Task: estimate the r2SCAN meta-GGA result for Re incorporated on the Al sublattice (Re_{Al}) in AlN (aluminium nitride) (minimum-energy configuration at every charge state) (remark: not checked against measurements).
Answer: lowest principal value of the elastic dipole (positive if it expands the crystal) (charge +2, Fermi level at the valence band top) 2.5 eV, middle principal value of the elastic dipole (positive if it expands the crystal) (charge +2, Fermi level at the valence band top) 2.5 eV and highest principal value of the elastic dipole (positive if it expands the crystal) (charge +2, Fermi level at the valence band top) 15.0 eV

Q: What does ωB97M-V//ωB97X-D3(BJ) give for the gas-phase dissociation BH2(NMe3)⁺ → BH2 + NMe3⁺ (remark: not checked against measurements)?
A: The dissociation energy at 0 K is 4.33 eV.